| formula | space group | method | atomic volume [Å3/atom] |
|---|---|---|---|
| BeMg₂TeSeS | Cm | r2SCAN+D4 | 23.7 |